Simulation summary

## aqueous H$_{2}$O$_{2}$ oxidation of the Si–H bond in the SiGe model cluster SiH(GeH$_{3}$)(OH)–H, 3 extra explicit H2O, [etchant] = 1 M, multistep oxidation, not the lowest path found
ωB97M-V/C-PCM//B3LYP-D4 results
remark: this method missed its lab check; probably too high, as this functional overestimates saddles with a long O-O bond
free energy of activation ΔG$_{act}$ (25 °C, max. rise from reactants or any prior minimum): 128.2 kJ mol⁻¹